{"formula": "Au2HfMg", "sg": "No. 225", "xc": "DFT (PBEsol)", "average DOS within approximately ±0.2 eV of the Fermi level [states/eV per atom]": 0.488, "average band velocity magnitude at E_F [10⁵ m/s]": 6.655, "G_VRH [GPa]": 40.52, "Hill-averaged Young's modulus [GPa]": 110.7, "elastic stiffness c11 [GPa]": 165.5, "elastic stiffness c12 [GPa]": 123.1}
{"formula": "PdNiLaAs2", "sg": "No. 119", "xc": "rMS-RPBEl", "average DOS within approximately ±0.2 eV of the Fermi level [states/eV per atom]": 0.383}
{"formula": "PdTa", "sg": "No. 129", "xc": "hybrid DFT (HSE06)", "average DOS within approximately ±0.2 eV of the Fermi level [states/eV per atom]": 0.359, "average band velocity magnitude at E_F [10⁵ m/s]": 6.083}
{"formula": "PdCaAs", "sg": "No. 187", "xc": "MS2", "average DOS within approximately ±0.2 eV of the Fermi level [states/eV per atom]": 0.441, "average band velocity magnitude at E_F [10⁵ m/s]": 6.424}
{"formula": "Mo2NbSi6", "sg": "No. 21", "xc": "rMS-RPBEl", "average DOS within approximately ±0.2 eV of the Fermi level [states/eV per atom]": 0.273}
{"formula": "Ru2GeGa", "sg": "No. 123", "xc": "DFT (LDA)", "average DOS within approximately ±0.2 eV of the Fermi level [states/eV per atom]": 0.556, "average band velocity magnitude at E_F [10⁵ m/s]": 4.796}
{"formula": "Al3Fe2Mn", "sg": "No. 123", "case": "at a pressure of 8 GPa", "xc": "hybrid DFT (HSE06)", "average DOS within approximately ±0.2 eV of the Fermi level [states/eV per atom]": 0.322, "spin polarisation near the Fermi level [%]": -28.37}
{"formula": "Al2Ni5La", "sg": "No. 139", "xc": "SCAN", "average DOS within approximately ±0.2 eV of the Fermi level [states/eV per atom]": 0.405}
{"formula": "SnPb", "sg": "No. 53", "xc": "r2SCAN+rVV10", "average DOS within approximately ±0.2 eV of the Fermi level [states/eV per atom]": 0.168}
{"formula": "CrVMoWC2", "sg": "No. 99", "xc": "LAK", "average DOS within approximately ±0.2 eV of the Fermi level [states/eV per atom]": 0.452}
{"formula": "AuCa2", "sg": "No. 64", "xc": "DFT (PBEsol)", "average DOS within approximately ±0.2 eV of the Fermi level [states/eV per atom]": 0.787}
{"formula": "Y2La3Al", "sg": "No. 123", "case": "fixed MgLa3Y2 cell", "xc": "DFT (LDA)", "average DOS within approximately ±0.2 eV of the Fermi level [states/eV per atom]": 1.309}
{"formula": "ordered In0.5Ga0.5Bi", "sg": "No. 156", "xc": "DFT (PBEsol)", "average DOS within approximately ±0.2 eV of the Fermi level [states/eV per atom]": 0.100, "G_VRH [GPa]": 16.66, "Hill-averaged Young's modulus [GPa]": 43.65, "elastic stiffness c11 [GPa]": 60.70, "elastic stiffness c12 [GPa]": 29.37, "elastic stiffness c13 [GPa]": 22.41}
{"formula": "CsWBr6", "sg": "R-3m", "case": "+1.5% biaxial strain in the (0001) plane", "xc": "hybrid DFT (HSE06)", "remark": "doubtful: the average over energy may be far from the value at the Fermi level itself, and can even change the other way", "average DOS within approximately ±0.2 eV of the Fermi level [states/eV per atom]": 0.651}
{"formula": "Mn2VNb", "sg": "No. 225", "xc": "DFT (PBEsol)", "average DOS within approximately ±0.2 eV of the Fermi level [states/eV per atom]": 0.387, "G_VRH [GPa]": 108.0, "Hill-averaged Young's modulus [GPa]": 283.0, "elastic stiffness c11 [GPa]": 485.1, "elastic stiffness c12 [GPa]": 130.4, "elastic stiffness c44 [GPa]": 76.59}
{"formula": "Y3CuZn3Si2", "sg": "P-62m", "xc": "DFT (PBEsol)", "average DOS within approximately ±0.2 eV of the Fermi level [states/eV per atom]": 0.287, "G_VRH [GPa]": 63.37, "Hill-averaged Young's modulus [GPa]": 155.6, "elastic stiffness c11 [GPa]": 154.3, "elastic stiffness c12 [GPa]": 48.50, "elastic stiffness c13 [GPa]": 71.76}
{"formula": "NbZrCN", "sg": "R3m", "case": "on the lattice of VZrCN", "xc": "rVV10", "average DOS within approximately ±0.2 eV of the Fermi level [states/eV per atom]": 0.317, "average band velocity magnitude at E_F [10⁵ m/s]": 7.033}
{"formula": "MoHf2", "sg": "No. 63", "case": "uniaxial strain ε = +2% along [010]", "xc": "WC", "average DOS within approximately ±0.2 eV of the Fermi level [states/eV per atom]": 1.184}
{"formula": "CoNiW2Sb4", "sg": "P-3m1", "xc": "hybrid DFT (HSE06)", "average DOS within approximately ±0.2 eV of the Fermi level [states/eV per atom]": 0.293, "G_VRH [GPa]": 81.57, "Hill-averaged Young's modulus [GPa]": 208.2, "elastic stiffness c11 [GPa]": 224.7, "elastic stiffness c12 [GPa]": 105.9, "elastic stiffness c13 [GPa]": 120.6}
{"formula": "BaLaSn2O6", "sg": "Fm-3m", "case": "on the lattice of BaLaAl2O6", "xc": "hybrid DFT (HSE06)", "remark": "doubtful: the average over energy may be far from the value at the Fermi level itself, and can even change the other way", "average DOS within approximately ±0.2 eV of the Fermi level [states/eV per atom]": 0.153}
{"formula": "RuNb3", "sg": "No. 225", "case": "at a pressure of 5 GPa", "xc": "DFT (PBEsol)", "average DOS within approximately ±0.2 eV of the Fermi level [states/eV per atom]": 0.531, "average band velocity magnitude at E_F [10⁵ m/s]": 5.652}
{"formula": "ordered Sn0.6Si0.4", "sg": "No. 44", "case": "[010] axis strained by +1%, remaining dimensions unchanged", "xc": "DFT (PBEsol)", "average DOS within approximately ±0.2 eV of the Fermi level [states/eV per atom]": 0.075, "strain energy E_s [meV per atom]": 0.868, "axial stress under uniaxial loading (tensile positive) [GPa]": 0.990}
{"formula": "TaSe2 (tantalum(IV) selenide)", "sg": "No. 166", "xc": "N12", "average DOS within approximately ±0.2 eV of the Fermi level [states/eV per atom]": 0.553, "average band velocity magnitude at E_F [10⁵ m/s]": 4.863}
{"formula": "Cu4BaAs2", "sg": "No. 65", "case": "fixed BaCu4P2 cell", "xc": "hybrid DFT (HSE06)", "average DOS within approximately ±0.2 eV of the Fermi level [states/eV per atom]": 0.295}
{"formula": "PtGdCdGe2", "sg": "No. 119", "xc": "AM05+U", "average DOS within approximately ±0.2 eV of the Fermi level [states/eV per atom]": 0.212, "spin polarisation near the Fermi level [%]": -7.57, "largest atomic spin magnetic moment [μB]": 6.925}
{"formula": "Sn3Ge2Si3", "sg": "P3m1", "case": "at 2 GPa", "xc": "hybrid DFT (HSE06)", "average DOS within approximately ±0.2 eV of the Fermi level [states/eV per atom]": 0.107}
{"formula": "Zn5Si", "sg": "No. 189", "case": "fixed Cu5Si cell", "xc": "SOGGA11", "remark": "doubtful", "average DOS within approximately ±0.2 eV of the Fermi level [states/eV per atom]": 0.307}
{"formula": "AlAu2Pt", "sg": "No. 119", "xc": "DFT (r2SCAN)", "average DOS within approximately ±0.2 eV of the Fermi level [states/eV per atom]": 0.281, "average band velocity magnitude at E_F [10⁵ m/s]": 9.489}
{"formula": "RuMoP", "sg": "No. 189", "xc": "DFT (PBEsol)", "remark": "doubtful: the average over energy may be far from the value at the Fermi level itself, and can even change the other way", "average DOS within approximately ±0.2 eV of the Fermi level [states/eV per atom]": 0.926}
{"formula": "Co2IrTi3", "sg": "No. 123", "xc": "PBEsol+SOC", "average DOS within approximately ±0.2 eV of the Fermi level [states/eV per atom]": 1.123, "largest atomic spin magnetic moment [μB]": 0.650, "maximum magnitude of the site-projected orbital moment [μB]": 0.027}
{"formula": "Ba2SrSc", "sg": "Pmmm", "xc": "DFT (PBEsol)", "average DOS within approximately ±0.2 eV of the Fermi level [states/eV per atom]": 1.391, "average band velocity magnitude at E_F [10⁵ m/s]": 2.287, "G_VRH [GPa]": 10.07, "Hill-averaged Young's modulus [GPa]": 24.72, "isotropically averaged Drude plasma energy [eV]": 2.507, "directionally averaged resistivity–mean free path product [10⁻¹⁶ Ω m²]": 26.42}
{"formula": "Mo2Si3C5", "sg": "No. 160", "case": "uniaxial strain ε = -1% along [0001]", "xc": "HISS", "average DOS within approximately ±0.2 eV of the Fermi level [states/eV per atom]": 0.211, "strain energy E_s [meV per atom]": 1.636, "axial stress under uniaxial loading (tensile positive) [GPa]": -4.706}